DFT results

Calculations on the reaction O-[C3H9Si]* + Si2Cl6 → O-Si(SiCl3)Cl2* + [C3H9Si]Cl at a full inhibitor layer of (dimethylamino)trimethylsilane (bound by SiMe3(NMe2) + H* → SiC3H9* + C2H7N; 2.8 per nm²), less one molecule per cell, on OH-terminated amorphous SiO2 (4.1 OH nm⁻²) (cell footprint 1.45 nm², gas pressure set to 10 Pa) with transition-state theory on r2SCAN+rVV10 (remark: not checked against measurements; a higher saddle may lie on the way; one patch of a glass that a learned potential made; the slab has a lower form; with estimated vibrations) yield a lg(A/s⁻¹) for the forward reaction of the adsorbed reactant, T = 400 °C of 11.7 and a log10 of the surface reaction rate constant relative to the adsorbed state, k in s⁻¹, T = 400 °C of -6.7. With transition-state theory on r2SCAN+rVV10, we obtain for the reaction [C6H8]H* + RuO4 → [C6H8]ORuO2(OH)* at a full inhibitor layer of 1-hexyne (bound by BuCCH → C6H9* + ½ H2; 6.1 per nm²) on Cu (111), bare (cell footprint 1.48 nm², gas pressure set to 10 Pa) (remark: not checked against measurements; an unconfirmed saddle; each molecule is taken to wait as the bound ion; the adsorbed precursor is ionized, so this holds only at about one per cell; with estimated vibrations) a lg(A/s⁻¹) for the forward reaction of the adsorbed reactant, T = 250 °C of 12.3 and a log10 of the surface reaction rate constant relative to the adsorbed state, k in s⁻¹, T = 250 °C of 0.1. With transition-state theory on r2SCAN+rVV10, we obtain for the reaction SiMe2(nBu)(NMe2) → SiMe2(nBu)* + NMe2* (SiMe2(nBu)(NMe2) = butyl(dimethylamino)dimethylsilane) on pristine (100) surface of TiN (cell footprint 1.16 nm², gas pressure set to 10 Pa) (remark: this method missed its lab check on sticking probabilities; crowded by its periodic images; with estimated vibrations) a lg(A/s⁻¹) for the forward reaction of the adsorbed reactant, T = 250 °C of 12.3 and a log10 of the surface reaction rate constant relative to the adsorbed state, k in s⁻¹, T = 250 °C of 0.4. With transition-state theory on r2SCAN+rVV10, we obtain for the reaction SiMe2(NMe2)2 → SiMe2(NMe2)* + NMe2* (SiMe2(NMe2)2 = bis(dimethylamino)dimethylsilane) on amorphous TiO2 with 4.1 OH per nm² (1.46 nm² cell, gas at 10 Pa) (remark: this method missed its lab check on sticking probabilities; a lower path may exist; one patch of a glass that a learned potential made; with estimated vibrations) a lg(A/s⁻¹) for the forward reaction of the adsorbed reactant, T = 250 °C of 11.4 and a log10 of the surface reaction rate constant relative to the adsorbed state, k in s⁻¹, T = 250 °C of 1.4. With transition-state theory on r2SCAN+rVV10, we obtain for the reaction C5H13O2Si* + H2 → C5H14O2Si + H* at a full inhibitor layer of trimethoxy(propyl)silane (bound by Si(nPr)(OMe)3 → SiC5H13O2* + CH2O* + ½ H2; 2.0 per nm²) on W (110), bare (cell footprint 1.48 nm², gas pressure set to 10 Pa) (remark: this method missed its lab check on layers' densities and losses; a higher saddle may lie on the way; the reference surface relaxed to a lower form) a lg(A/s⁻¹) for the forward reaction of the adsorbed reactant, T = 250 °C of 8.5, a log10 of the surface reaction rate constant relative to the adsorbed state, k in s⁻¹, T = 250 °C of 11.1, a common logarithm of the rate coefficient for the reverse process (per second) at 250 °C of 12.3 and a log10 γ (γ = reaction probability per collision) at 250 °C of -7.8. Calculations on the reaction Hf(NMe2)4 → C8H23HfN4* + H* (by C-H scission; Hf(NMe2)4 = tetrakis(dimethylamido)hafnium) at a full inhibitor layer of (dimethylamino)trimethylsilane (bound by SiMe3(NMe2) + H* → SiC3H9* + C2H7N; 2.5 per nm²) on native-oxide model for ruthenium consisting of a disordered RuO2 layer on Ru(0001) with 3.8 OH per square nanometre (cell footprint 1.57 nm², gas pressure set to 10 Pa) with transition-state theory on r2SCAN+rVV10 (remark: not checked against measurements; one patch of a glass that a learned potential made; with estimated vibrations) yield a lg(A/s⁻¹) for the forward reaction of the adsorbed reactant, T = 250 °C of 10.0 and a log10 of the surface reaction rate constant relative to the adsorbed state, k in s⁻¹, T = 250 °C of -1.1. Calculations on the reaction Mo(CO)6 → Mo(CO)5* + CO* at a full inhibitor layer of 1-octanethiol (bound by OctSH → C8H17S* + ½ H2; 5.9 per nm²), less one molecule per cell, on Mo (110), bare (cell footprint 1.54 nm², gas pressure set to 10 Pa) with transition-state theory on r2SCAN+rVV10 (remark: not checked against measurements; from a constrained structure, not a true saddle; the reference layer relaxed to a lower form; the top may be a constrained point on the way into the layer; with estimated vibrations) yield a lg(A/s⁻¹) for the forward reaction of the adsorbed reactant, T = 250 °C of 12.1 and a log10 of the surface reaction rate constant relative to the adsorbed state, k in s⁻¹, T = 250 °C of -26.4. Calculations on the reaction Ru(dmbd)(CO)3 → Ru(dmbd)(CO)2* + CO* (Ru(dmbd)(CO)3 = tricarbonyl(2,3-dimethylbutadiene)ruthenium) at a full inhibitor layer of pyridine (bound by pyridine → pyridine*; 2.5 per nm²) on bare Ru(0001) (1.57 nm² cell, gas at 10 Pa) with transition-state theory on r2SCAN+rVV10 (remark: not checked against measurements; from a constrained structure, not a true saddle; other bonds change too; the inhibitors move aside, over an unknown barrier; the rate leaves out the wait in a deeper state, so may be far too fast; the top may be a constrained point on the way into the layer; with estimated vibrations) yield a lg(A/s⁻¹) for the forward reaction of the adsorbed reactant, T = 250 °C of 12.1 and a log10 of the surface reaction rate constant relative to the adsorbed state, k in s⁻¹, T = 250 °C of -6.8. With transition-state theory on r2SCAN+rVV10, we obtain for the reaction N-[C3H7Cl2Si]* + Ru(EtCp)2 → N-Ru(EtCp)* + [C3H7Cl2Si]EtCp (Ru(EtCp)2 = bis(ethylcyclopentadienyl)ruthenium) at a full inhibitor layer of trichloro(propyl)silane (bound by Si(nPr)Cl3 + H* → SiC3H7Cl2* + HCl; 2.6 per nm²) on amorphous Si3N4 with 4.3 NH2 and 4.3 NH per nm² (1.16 nm² cell, gas at 10 Pa) (remark: not checked against measurements; from a constrained structure, not a true saddle; its edge-sharing tetrahedra may be unusually reactive; one patch of a glass that a learned potential made; the slab has a lower form; with estimated vibrations) a lg(A/s⁻¹) for the forward reaction of the adsorbed reactant, T = 250 °C of 12.9 and a log10 of the surface reaction rate constant relative to the adsorbed state, k in s⁻¹, T = 250 °C of -46.8. Calculations on the reaction O-H* + BuCCH → O-(BuCCH·H)* (BuCCH = 1-hexyne) on OH-terminated amorphous HfO2 (6.7 OH nm⁻²) (cell footprint 1.19 nm², gas pressure set to 10 Pa) with transition-state theory on r2SCAN+rVV10 (remark: this method missed its lab check on sticking probabilities; a lower path may exist; one patch of a glass that a learned potential made) yield a lg(A/s⁻¹) for the forward reaction of the adsorbed reactant, T = 250 °C of 10.8 and a log10 of the surface reaction rate constant relative to the adsorbed state, k in s⁻¹, T = 250 °C of -4.3. Calculations on the reaction O-H* + MoO2Cl2 → O-MoOCl2(OH)* at a full inhibitor layer of butylphosphonic acid (bound by BuPO3H2 + OH* → PC4H10O3* + H2O; 4.7 per nm²), less one molecule per cell, on OH-terminated amorphous Ta2O5 (4.7 OH nm⁻²) (cell footprint 1.27 nm², gas pressure set to 10 Pa) with transition-state theory on r2SCAN+rVV10 (remark: not checked against measurements; a surface atom is drawn up, over an unknown barrier; an unconfirmed saddle; one patch of a glass that a learned potential made; the reference layer relaxed to a lower form; the slab has a lower form; with estimated vibrations) yield a lg(A/s⁻¹) for the forward reaction of the adsorbed reactant, T = 400 °C of 12.3 and a log10 of the surface reaction rate constant relative to the adsorbed state, k in s⁻¹, T = 400 °C of -4.3. Calculations on the reaction MoO2Br2 → MoO2Br2* (in which the surface's N-H bond parts) on AlN(0001) fully covered by NH2 and NH3 in a 3:1 ratio, one per top Al site (cell footprint 1.00 nm², gas pressure set to 10 Pa) with transition-state theory on r2SCAN+rVV10 (remark: this method missed its lab check on sticking probabilities; includes a surface proton's move; the polar slab has an unscreened field; with estimated vibrations) yield a lg(A/s⁻¹) for the forward reaction of the adsorbed reactant, T = 250 °C of 13.7 and a log10 of the surface reaction rate constant relative to the adsorbed state, k in s⁻¹, T = 250 °C of 7.3.